Computed values

Task: estimate the PBEsol result for CdZnTe2 (P-4m2) (+1.2% biaxial strain in the (110) plane).
Answer: lattice strain Δd/d0 of the (110) planes -1.520 %

Task: estimate the PBE result for MnFePtNi9 (P4mm) (+1% biaxial strain in the (110) plane).
Answer: lattice strain Δd/d0 of the (110) planes -0.637 %

Task: estimate the PBE+D3(BJ) result for tetragonal Ti2CO2 (I-4m2) (+2.4% biaxial strain in the (110) plane).
Answer: lattice strain Δd/d0 of the (110) planes -2.040 %

Task: estimate the r2SCAN result for tetragonal NaPb3 (P4/mmm) (-2.25% biaxial strain in the (110) plane).
Answer: lattice strain Δd/d0 of the (110) planes 3.111 %

Task: estimate the PBEsol result for CuAu-ordered GaAlN2 (P-4m2) (-1.5% biaxial strain in the (110) plane).
Answer: lattice strain Δd/d0 of the (110) planes 1.582 %

Task: estimate the PBEsol result for FeAl (Pm-3m) (-2% biaxial strain in the (110) plane) (remark: doubtful).
Answer: lattice strain Δd/d0 of the (110) planes 1.087 %

Q: What does PBE give for TiRh (P4/mmm) (-3% biaxial strain in the (110) plane)?
A: The lattice strain Δd/d0 of the (110) planes is 3.848 %.

Q: What does PBEsol give for tetragonal Pb2HfNbO6 (P4/mmm) (+2.4% biaxial strain in the (110) plane)?
A: The lattice strain Δd/d0 of the (110) planes is -1.436 %.

Task: estimate the PBE result for alpha-moly disilicide (+0.75% biaxial strain in the (110) plane).
Answer: lattice strain Δd/d0 of the (110) planes -0.257 %

Task: estimate the PBE result for tetragonal CuZnS2 (P-4m2) (+1% biaxial strain in the (110) plane).
Answer: lattice strain Δd/d0 of the (110) planes -1.417 %

Q: What does PBEsol give for tetragonal LaRu2Ge2 (I4/mmm) (-2% biaxial strain in the (110) plane)?
A: The lattice strain Δd/d0 of the (110) planes is 1.326 %.

Q: What does PBEsol give for FePtNi6 (P4/mmm) (+1% biaxial strain in the (110) plane)?
A: The lattice strain Δd/d0 of the (110) planes is -0.676 %.

Q: What does PBEsol give for tetragonal lead zirconate titanate 50/50 (P4mm) (-2.4% biaxial strain in the (110) plane)?
A: The lattice strain Δd/d0 of the (110) planes is 1.784 %.

Task: estimate the PBE result for tetragonal Ga5AsSb4 (I-4m2) (-1% biaxial strain in the (110) plane).
Answer: lattice strain Δd/d0 of the (110) planes 0.868 %

Task: estimate the PBEsol result for tetragonal Sr2Pb2ZrSnTi2O12 (I4mm) (-1% biaxial strain in the (110) plane).
Answer: lattice strain Δd/d0 of the (110) planes 0.722 %

Task: estimate the PBE result for tetragonal KLaSn2O6 (P4/mmm) (-1% biaxial strain in the (110) plane).
Answer: lattice strain Δd/d0 of the (110) planes 0.713 %

Task: estimate the r2SCAN result for tetragonal PbSrTa2O6 (P4/mmm) (+1.5% biaxial strain in the (110) plane).
Answer: lattice strain Δd/d0 of the (110) planes -1.666 %

Task: estimate the PBEsol result for HfCoNiSi2 (I-4m2) (+2.4% biaxial strain in the (110) plane).
Answer: lattice strain Δd/d0 of the (110) planes -1.790 %

Q: What does PBE give for chalcopyrite AgAlSe2 (I-42d) (-3% biaxial strain in the (110) plane)?
A: The lattice strain Δd/d0 of the (110) planes is 2.974 %.

Q: What does PBEsol give for ZrTiN2 (P4/mmm) (+0.5% biaxial strain in the (110) plane)?
A: The lattice strain Δd/d0 of the (110) planes is -0.183 %.

Q: What does r2SCAN give for Hf3Ge2 (P4/mbm) (-1% biaxial strain in the (110) plane)?
A: The lattice strain Δd/d0 of the (110) planes is 0.730 %.

Task: estimate the PBE result for Ti4CoNiCu2 (P4mm) (+2.4% biaxial strain in the (110) plane).
Answer: lattice strain Δd/d0 of the (110) planes -1.901 %

Task: estimate the PBEsol result for tetragonal WMoRuO9 (P4mm) (+1% biaxial strain in the (110) plane).
Answer: lattice strain Δd/d0 of the (110) planes -0.842 %

Task: estimate the PBE result for tetragonal MnCoSn4 (I422) (+2.25% biaxial strain in the (110) plane) (remark: doubtful).
Answer: lattice strain Δd/d0 of the (110) planes -1.072 %

Task: estimate the PBEsol result for tetragonal Nd2NiO4 (I4/mmm) (-2% biaxial strain in the (110) plane).
Answer: lattice strain Δd/d0 of the (110) planes 1.197 %

Q: What does PBEsol give for In3GaSe4 (I422) (+1.2% biaxial strain in the (110) plane)?
A: The lattice strain Δd/d0 of the (110) planes is -0.822 %.